First-principles data

r2SCAN predicts that LaCuGe$_{3}$ (Cmmm, orthorhombic) has an enthalpy of formation of -0.48 eV/atom. r2SCAN gives the calcium zinc iridium oxide Ca2ZnIrO6 (C2/m, no. 12) an E_above_hull of 14 meV per atom, a cohesive energy per atom of 4.97 eV/atom, a calculated density of 6.19 g/cm3 and a formation energy with SOC of -1.998 eV/atom. r2SCAN gives Ba3Ni4Ge4 (Immm) a Ni–Ge nearest-neighbor distance of 2.39 angstrom, a Ba–Ni nearest-neighbor distance of 3.22 angstrom and a Ba–Ge nearest-neighbor distance of 3.29 angstrom. r2SCAN gives FeCo6Ge3 (P21/m) an iron electric field gradient (V$_{zz}$) of 3.01 ×10²¹ V/m² and an asymmetry parameter of the electric field gradient at Fe of 0.11. r2SCAN+SOC predicts that C$_{16}$H$_{10}$O$_{6}$ (P2$_{1}$/c, monoclinic) has a valence-band spin splitting Δ$_{v}$ of 0.00 meV, a spin-splitting coefficient α$_{VB}$ of 0.00 eV Å, a conduction-band spin splitting of 0.00 meV and a coefficient α of the linear-in-k spin splitting in the conduction band of 0.00 eV Å. r2SCAN gives LaCu2GaSi (P4/nmm) a shear elastic modulus of 62.2 GPa, a Young's modulus of elasticity of 156 GPa, a Poisson coefficient of 0.25, a calculated density of 6.87 g/cm3, a bulk modulus of elasticity of 104 GPa and a universal anisotropy index A^U of 0.40. r2SCAN+rVV10 predicts that C$_{6}$H$_{12}$N$_{2}$O$_{5}$ (C2/c, monoclinic) has an electron density-of-states effective mass of 4.3 m_e, an electron effective density of states (Nc) at 300 K of 2.2e+20 cm^-3, a CB1–CB2 separation of 0.00 eV, an effective mass of a hole (m*$_{h}$) of 8.3 m_e, an effective hole mass for density of states calculations of 9.1 m_e and a hole effective density of states (Nv) at 300 K of 6.9e+20 cm^-3. r2SCAN+rVV10 shifted to the HSE06 gap predicts that CsTaCl$_{6}$ (C2/c, monoclinic) has a n(589 nm) nearly ⊥ ab of 1.99, a refractive index n along [010] at λ = 589 nm of 2.00 and an index of refraction at 589 nm along a principal axis tilted 3° from a of 2.01. r2SCAN+U shifted to the HSE06 gap gives the strontium chromium ruthenium oxide Sr2CrRuO6 (C2/m, no. 12) a computed absorption onset relative to the band gap of 0.26 eV, a direct optical absorption onset E$_{onset}$ at 10 μm⁻¹ of 2.48 eV, a 589 nm absorption coefficient due to k-conserving transitions of 0.0064 per μm and a theoretical maximum power conversion efficiency of a 0.5 μm thick solar cell from direct absorption of 15.3 %. r2SCAN+rVV10 predicts that La$_{2}$NiAs (Cmcm, orthorhombic) has a shortest Ni–Ni bond length of 2.40 angstrom, a La–Ni nearest-neighbor distance of 2.91 angstrom and a La–As nearest-neighbor distance of 2.99 angstrom. r2SCAN predicts that ScTiIr (Pnma, orthorhombic) has a real part of the dielectric constant at a wavelength of 633 nm of 3.6 and an imaginary part of the relative permittivity at 633 nm of 18. r2SCAN+rVV10 shifted to the HSE06 gap gives C$_{18}$H$_{14}$N$_{4}$O$_{2}$S (P$\bar{1}$, triclinic) a computed absorption onset relative to the band gap of 0.02 eV, a direct optical absorption onset E$_{onset}$ at 10 μm⁻¹ of 3.04 eV, a 589 nm absorption coefficient due to k-conserving transitions of 0.00 per μm and a theoretical maximum power conversion efficiency of a 0.5 μm thick solar cell from direct absorption of 15.3 %. r2SCAN predicts that La3Ru2Zn (P4/mmm) has a number of 3d electrons per zinc atom in filled states of 10 and a centre of gravity of the occupied Zn 3d states with respect to the Fermi energy of -7.48 eV. r2SCAN+U shifted to the HSE06 gap gives Fe2V3O8 (Cmc21) a refractive index in the long-wavelength limit of 2.56, an optical permittivity ε$_{opt}$ of 6.53, a refractive index at 589 nm of 2.81, a Δn(λ → ∞) of 0.552, a Δn(589 nm) of 0.825 and a direct optical absorption onset E$_{onset}$ at 1 μm⁻¹ of 1.73 eV. HSE06 gives Hg$_{2}$BrF$_{3}$ (C2/m, monoclinic) a computed bandgap energy of 2.44 eV. HSE06 gives Li$_{4}$PbMnO$_{6}$ (C2, monoclinic) a computed bandgap energy of 3.92 eV. r2SCAN predicts that SrMgPt$_{2}$Ga (I$\bar{4}$m2, tetragonal) (remark: metallic, and in good metals electrons carry most of the heat) has a Pugh's ratio B/G of 3.22, a longitudinal speed of sound of 3.72 km/s, a transverse speed of sound of 1.74 km/s, a mean sound speed of 1.96 km/s, a θ$_{D}$ of 213 K and an amorphous limit of the lattice thermal conductivity of 0.53 W/m-K. r2SCAN predicts that Li4PuO5 (I4/m) has an E_above_hull of 0.0 meV per atom, a cohesive energy per atom of 4.83 eV/atom, a calculated density of 6.01 g/cm3 and a formation energy with SOC of -2.507 eV/atom. Measurements on it find a density of 5.84 g/cm³ (tetragonal). HSE06 gives LiYBr4 (P2/m) a computed bandgap energy of 4.11 eV. r2SCAN predicts that Pa$_{2}$PuS$_{3}$ (C2/m, monoclinic) has a Pu–S nearest-neighbor distance of 2.76 angstrom and a Pa–S nearest-neighbor distance of 2.77 angstrom. r2SCAN predicts that LaCuZn (C2/m) has a reflectance at 450 nm of 54 %, a reflectance at 550 nm of 61 %, a reflectance at 633 nm of 63 % and a reflectance at 650 nm of 63 %. r2SCAN predicts that Y$_{2}$ScAu$_{2}$ (P4/mbm, tetragonal) has a ⟨q$_{Bader}$⟩(Y) of 1.66 e, a ⟨q$_{Bader}$⟩(Sc) of 0.98 e and a ⟨q$_{Bader}$⟩(Au) of -2.15 e. r2SCAN gives Ag$_{2}$GeS$_{3}$ (P2$_{1}$/c, monoclinic) a C$_{46}$ of 2.1 GPa. r2SCAN+U gives Co$_{3}$Se$_{4}$O$_{10}$Cl$_{2}$ (C2/m, monoclinic) a Se–O nearest-neighbor distance of 1.66 angstrom, a Co–O nearest-neighbor distance of 2.06 angstrom and a Co–Cl nearest-neighbor distance of 2.42 angstrom.